{"formula": "hydroxylated monoclinic ZrO2(-111), with 4.5 bridging OH per nm²", "case": "Zr atom (in C4H12N2Zr; bonded to 2 N, and to 4 O of the surface) of the adsorbed product of the step O-H* + O-Zr(NMe2)3* → (O)2Zr(NMe2)2* + HNMe2 (earlier: Zr(NMe2)4 binds at O-H and loses NMe2 as HNMe2), coverage 0.75 per nm²", "xc": "r2SCAN on r2SCAN+rVV10 geometries", "remark": "the product may have lower forms", "ground-state Bader charge of Zr [e]": 2.46, "QTAIM charge of Zr in the presence of the core hole, including the hole's charge [e]": 2.43, "increase in the adsorbate's Bader electron population with the core hole (an overestimate of the charge transfer)": 0.54}